r2SCAN predicts that Mn5GaSe8 (F-43m) (at 300 K) has a cubic-to-harmonic force ratio in percent at classical thermal displacements of 23, a 100 × τ_4ph⁻¹/τ_total⁻¹ for heat-carrying modes of 7 and a coherence contribution to lattice thermal conductivity in percent of 6.
r2SCAN predicts that BaGe2 (Pnma) (at 600 K) has a cubic-to-harmonic force ratio in percent at classical thermal displacements of 29, a 100 × τ_4ph⁻¹/τ_total⁻¹ for heat-carrying modes of 16 and a coherence contribution to lattice thermal conductivity in percent of 24.
r2SCAN predicts that epsilon-W2C (at 300 K) has a cubic-to-harmonic force ratio in percent at classical thermal displacements of 13, a 100 × τ_4ph⁻¹/τ_total⁻¹ for heat-carrying modes of 8 and a coherence contribution to lattice thermal conductivity in percent of 1.
r2SCAN predicts that defect chalcopyrite HgAl2Se4 (at 600 K) has a cubic-to-harmonic force ratio in percent at classical thermal displacements of 27, a 100 × τ_4ph⁻¹/τ_total⁻¹ for heat-carrying modes of 26 and a coherence contribution to lattice thermal conductivity in percent of 12.
r2SCAN+rVV10 predicts that SnTeSe4 (C2/m) (at 300 K) has a cubic-to-harmonic force ratio in percent at classical thermal displacements of 17, a 100 × τ_4ph⁻¹/τ_total⁻¹ for heat-carrying modes of 6 and a coherence contribution to lattice thermal conductivity in percent of 4.
r2SCAN predicts that Y2S3 (Pnma) (at 600 K) has a cubic-to-harmonic force ratio in percent at classical thermal displacements of 21, a 100 × τ_4ph⁻¹/τ_total⁻¹ for heat-carrying modes of 10 and a coherence contribution to lattice thermal conductivity in percent of 18.
r2SCAN+rVV10 predicts that BaP3 (P21/c) (at 600 K) has a cubic-to-harmonic force ratio in percent at classical thermal displacements of 28, a 100 × τ_4ph⁻¹/τ_total⁻¹ for heat-carrying modes of 12 and a coherence contribution to lattice thermal conductivity in percent of 18.
r2SCAN predicts that Mg3MnS4 (P2/c) (at 300 K) has a cubic-to-harmonic force ratio in percent at classical thermal displacements of 19 and a 100 × τ_4ph⁻¹/τ_total⁻¹ for heat-carrying modes of 12.
r2SCAN gives half-Heusler TaCoSn (at 600 K) a cubic-to-harmonic force ratio in percent at classical thermal displacements of 16, a 100 × τ_4ph⁻¹/τ_total⁻¹ for heat-carrying modes of 6 and a coherence contribution to lattice thermal conductivity in percent of 1.
r2SCAN+rVV10 gives ZnMnCr4Te8 (F-43m) (at 600 K) a cubic-to-harmonic force ratio in percent at classical thermal displacements of 26, a 100 × τ_4ph⁻¹/τ_total⁻¹ for heat-carrying modes of 12 and a coherence contribution to lattice thermal conductivity in percent of 4.
r2SCAN predicts that PdP3O9 (P-1) (at 300 K) has a cubic-to-harmonic force ratio in percent at classical thermal displacements of 13, a 100 × τ_4ph⁻¹/τ_total⁻¹ for heat-carrying modes of 22 and a coherence contribution to lattice thermal conductivity in percent of 8.
r2SCAN+rVV10 gives GaSe (C2/m) (at 600 K) a cubic-to-harmonic force ratio in percent at classical thermal displacements of 24, a 100 × τ_4ph⁻¹/τ_total⁻¹ for heat-carrying modes of 13 and a coherence contribution to lattice thermal conductivity in percent of 3.
r2SCAN gives FeMo3S4 (P-1) (at 300 K) a cubic-to-harmonic force ratio in percent at classical thermal displacements of 13, a 100 × τ_4ph⁻¹/τ_total⁻¹ for heat-carrying modes of 23 and a coherence contribution to lattice thermal conductivity in percent of 13.
r2SCAN predicts that Er3O2F5 (Pnma) (at 600 K) has a cubic-to-harmonic force ratio in percent at classical thermal displacements of 21, a 100 × τ_4ph⁻¹/τ_total⁻¹ for heat-carrying modes of 25 and a coherence contribution to lattice thermal conductivity in percent of 41.
r2SCAN gives ordered Mg0.5Cd0.25Zn0.25O (I-42m) (at 600 K) a cubic-to-harmonic force ratio in percent at classical thermal displacements of 29, a 100 × τ_4ph⁻¹/τ_total⁻¹ for heat-carrying modes of 14 and a coherence contribution to lattice thermal conductivity in percent of 4.
r2SCAN+rVV10 gives ZrCl3 (C2/m) (at 600 K) a cubic-to-harmonic force ratio in percent at classical thermal displacements of 27, a 100 × τ_4ph⁻¹/τ_total⁻¹ for heat-carrying modes of 23 and a coherence contribution to lattice thermal conductivity in percent of 14.
r2SCAN+rVV10 gives AgBSe2 (P-1) (at 300 K) a cubic-to-harmonic force ratio in percent at classical thermal displacements of 19, a 100 × τ_4ph⁻¹/τ_total⁻¹ for heat-carrying modes of 22 and a coherence contribution to lattice thermal conductivity in percent of 16.
r2SCAN+rVV10 gives ordered Zr0.5Ti0.5S3 (Pm) (at 600 K) a cubic-to-harmonic force ratio in percent at classical thermal displacements of 23, a 100 × τ_4ph⁻¹/τ_total⁻¹ for heat-carrying modes of 21 and a coherence contribution to lattice thermal conductivity in percent of 8.
r2SCAN+rVV10 gives BeI2 (I41/acd) (at 600 K) a cubic-to-harmonic force ratio in percent at classical thermal displacements of 27, a 100 × τ_4ph⁻¹/τ_total⁻¹ for heat-carrying modes of 16 and a coherence contribution to lattice thermal conductivity in percent of 40.
r2SCAN predicts that AuGeSiP3 (Cm) (at 300 K) has a cubic-to-harmonic force ratio in percent at classical thermal displacements of 17, a 100 × τ_4ph⁻¹/τ_total⁻¹ for heat-carrying modes of 11 and a coherence contribution to lattice thermal conductivity in percent of 1.
r2SCAN+U gives V2SiO4 (Pnma) (at 600 K) a cubic-to-harmonic force ratio in percent at classical thermal displacements of 21, a 100 × τ_4ph⁻¹/τ_total⁻¹ for heat-carrying modes of 8 and a coherence contribution to lattice thermal conductivity in percent of 6.
r2SCAN gives BaGeTeO6 (P-6c2) (at 600 K) a cubic-to-harmonic force ratio in percent at classical thermal displacements of 18, a 100 × τ_4ph⁻¹/τ_total⁻¹ for heat-carrying modes of 8 and a coherence contribution to lattice thermal conductivity in percent of 8.
r2SCAN gives SnF4 (I41/a) (at 300 K) a cubic-to-harmonic force ratio in percent at classical thermal displacements of 15, a 100 × τ_4ph⁻¹/τ_total⁻¹ for heat-carrying modes of 6 and a coherence contribution to lattice thermal conductivity in percent of 9.
r2SCAN predicts that SrCaZnAsP (Cmc21) (at 600 K) has a cubic-to-harmonic force ratio in percent at classical thermal displacements of 25, a 100 × τ_4ph⁻¹/τ_total⁻¹ for heat-carrying modes of 14 and a coherence contribution to lattice thermal conductivity in percent of 17.